First-principles data

| formula | case | functional | remark | min(apc, bpc, cpc) [Å] | bpc (apc ≤ bpc ≤ cpc) [Å] | length of the longest pseudocubic cell edge [Å] |
|---|---|---|---|---|---|---|
| tetragonal P42/nmc HfO2 with Mg substituting 3.12% of the cation sites and charge-compensating vacancies on 1.56% of the O sites | zero pressure, one Hf31MgO63 SQS | DFT (LDA) | not checked against measurements | 5.003 | 5.004 | 5.088 |
| calcium-doped monoclinic ZrO2, S.G. P21/c, 3.12% cation-site doping, O-site vacancies 1.56% compensating and 1.56% uncompensated | zero pressure, one Zr31CaO62 SQS | DFT (LDA) | not checked against measurements | 5.092 | 5.182 | 5.245 |